{"compound": "otherwise Br-passivated Si(001)-2×1 surface", "system": "reaction BH3(g) → BH2* + H* (dissociative adsorption) at the two atoms of one dimer (bare Si and bare Si), surface cell area 2.36 nm²", "method": "HSE06-D3(BJ)//r2SCAN+rVV10", "remark": "r2SCAN+rVV10 missed its lab check on barriers; a higher saddle may lie on the way; the saddle covers only a later part of the step; the saddle covers only part of the step", "backward reaction barrier [eV]": 0.04}
{"compound": "adsorbate-free Ge(100) reconstructed p(2×2) with buckled dimers", "system": "reaction MoO2Cl2 → MoO2Cl* + Cl* (dissociative adsorption), surface cell area 1.28 nm²", "method": "RPBE//r2SCAN+rVV10", "remark": "r2SCAN+rVV10 missed its lab check on barriers; its electronic state is in doubt", "backward reaction barrier [eV]": 0.75}
{"compound": "α-cristobalite SiO2(101) with 4.9 single silanols per nm²", "system": "reaction O-H* + P(NMe2)3 → O-P(NMe2)2* + HNMe2 (first ligand exchange), 1.63 nm² cell", "method": "RPBE//r2SCAN+rVV10", "remark": "r2SCAN+rVV10 missed its lab check on barriers", "back-reaction barrier (largest minimum-to-saddle climb) [eV]": 1.73}
{"compound": "otherwise H-passivated Ge(001)-2×1 surface", "system": "reaction SiHCl3(g) → SiHCl2* + Cl* (dissociative adsorption; SiHCl2 goes to the Ge atom and Cl to the B atom) at the two atoms of one dimer (bare Ge and bare B), surface cell area 2.56 nm²", "method": "r2SCAN+rVV10", "remark": "this method missed its lab check on barriers; its electronic state is in doubt", "backward reaction barrier [eV]": 1.37}
{"compound": "bare β-Si3N4(0001)", "system": "etch step PF3(g) → F (on 1 Si) + PF2 (on 1 N and 1 Si) (PF3 breaking its P-F bond), 1.50 nm² cell", "method": "rev-vdW-DF2//r2SCAN+rVV10", "remark": "not checked against measurements; a barrierless path may exist; the path starts from an adduct; the saddle covers only a later part of the step; the saddle covers only part of the step; the surface is metastable, as it has a lower form", "ΔE‡_rev [eV]": 2.79}
{"compound": "clean GaAs(111)B-2×2", "system": "reaction Sb(CH3)3(g) → Sb(CH3)2* + CH3* (dissociative adsorption) at two atoms of one trimer (bare As and bare As), 1.66 nm² cell", "method": "RPBE//r2SCAN+rVV10", "remark": "r2SCAN+rVV10 missed its lab check on barriers; a lower path may exist; other bonds change too", "backward reaction barrier [eV]": 1.17}
{"compound": "hydroxylated (0001) surface of α-Al2O3 with a bridging OH density of 15.3 nm⁻²", "system": "reaction O-H* + MnCp2 → O-Mn(C5H5)* + CpH (first ligand exchange), surface cell area 1.37 nm²", "method": "rev-vdW-DF2//r2SCAN+rVV10", "remark": "r2SCAN+rVV10 missed its lab check on barriers; a higher saddle may lie on the way; a spin crossing wasn't calculated; the saddle covers only a later part of the step; the saddle covers only part of the step", "barrier for the back reaction of the adsorbed products [eV]": 0.14}
{"compound": "Si0.5Ge0.5(100)-(2×1), with one F on each dimer atom", "system": "etch step (*Si)GeF3 + *Ge-F → *Si + *Ge + GeF4(g) (GeF4 leaving, with a neighbour's F; once the site has reacted with 2 F2), at the Ge that starts bonded to F at 1.70, F at 1.76, F at 1.76, F at 2.27 and Si at 2.37 Å, whose 2.37 Å bond breaks, 1.22 nm² cell", "method": "RPBE//r2SCAN+rVV10", "remark": "r2SCAN+rVV10 missed its lab check on barriers; a higher saddle may lie on the way; may include the relief of strain in an etched pit; one random arrangement of the alloy; the saddle covers only a later part of the step; the saddle covers only part of the step", "transition-state energy relative to the adsorbed products [eV]": 0.76}
{"compound": "Cl-covered monoclinic HfO2(-111), 9.2 Cl atoms/nm²", "system": "ligand transfer Cl* + HBr → Br* + HCl, which hands Br to a top Hf atom (originally bonded to 4 O and 3 Cl), surface unit cell of 1.31 nm²", "method": "r2SCAN+rVV10", "remark": "this method missed its lab check on barriers; a far lower form of the product probably exists; a lower path may exist; includes the strain of a crowded layer", "ETS − E_products(ads) [eV]": 1.47}
{"compound": "Si dangling bond with mixed Ge/O/Si backbonding near the interface of a HfO2/SiO2 stack on Si0.5Ge0.5(001) pseudomorphic to Si", "system": "0.4 Å into the Si0.5Ge0.5 from interface 4, the lower (001) face of Si0.5Ge0.5 against SiO2, total charge 0, reaction: among the atoms of Si• + HF, a step that breaks Hf-F and forms Si-F", "method": "r2SCAN+rVV10", "remark": "one path at one site in one model; a more direct path may be much lower; the products have a lower arrangement; not checked against measurements", "activation energy for the reverse reaction, Ea,r [eV]": 0.80}
{"compound": "silicon dangling bond back-bonded to three oxygen atoms near the interface of SiO2 with Si0.75Ge0.25(110) coherently strained to Si", "system": "4.3 Å into the amorphous SiO2 from interface 2, total charge 0, reaction: Si-H + HCl → Si-Cl + H2", "method": "r²SCAN", "remark": "one path at one site in one model; not checked against measurements", "activation energy for the reverse reaction, Ea,r [eV]": 2.51}
{"compound": "an O vacancy near the interface of Al2O3 on GaN(0001)", "system": "2.9 Å into the amorphous Al2O3 from interface 2, the N face, (000-1), of GaN against Al2O3, total charge +1, reaction: H in the O vacancy → the vacancy + H on a nearby anion", "method": "HSE06", "remark": "one path at one site in one model; the products have a lower arrangement; not checked against measurements", "activation energy for the reverse reaction, Ea,r [eV]": 0.53, "energy of the final state relative to the initial state [eV]": 1.80}
{"compound": "symmetric-dimer (2×1) reconstruction of bare diamond(100)", "system": "etch step NF3(g) → F (on 1 C) + NF2 (near the surface, with no covalent bond to it) (NF3 breaking its N-F bond), 1.01 nm² supercell", "method": "HSE06-D3(BJ)//r2SCAN+rVV10", "remark": "not checked against measurements; a structure isn't fully relaxed; r2SCAN+rVV10's magnetism here may be an artefact", "ΔE‡_rev [eV]": 2.58}
{"compound": "regular In-O bond near the interface of Al2O3 on cation-terminated In0.5Ga0.5As(001)", "system": "0.5 Å into the amorphous Al2O3 from interface 1, the upper cation-terminated (001) face of In0.5Ga0.5As against Al2O3, total charge 0, reaction: In-O + H2O → In-OH + H-O", "method": "HSE06", "remark": "one path at one site in one model; the products have a lower arrangement; not checked against measurements", "activation energy for the reverse reaction, Ea,r [eV]": 0.70, "energy of the final state relative to the initial state [eV]": -0.22}